| Formula | Case | Functional | Remark | Mean ICOHP per F–Si bond, added F with 1 Si neighbours [eV] | Average F–Si ICOBI of added F atoms coordinated to 1 Si |
|---|---|---|---|---|---|
| restructured α-cristobalite-phase SiO2(101) with NH2 present, following replacement of 2.5 NH2 per square nanometre by F | periodic surface cell, 1.63 nm² in area | r2SCAN+rVV10 | from a provisional projection; the surface is metastable, as it has a lower form | -8.99 | 0.67 |